alpha-quartz SiO2 [P3_221], H_i-Sn_Si, charge -1, C1 symmetry, atom: the defect's H, with 1 O as neighbours by r2SCAN -> highest local vibrational mode (LVM) frequency with only this atom allowed to move 3072 1/cm, single-atom vibrational frequency along the axis of intermediate stiffness with all other atoms frozen 1002 1/cm, Einstein wavenumber along the softest principal axis (all other atoms fixed) 840 1/cm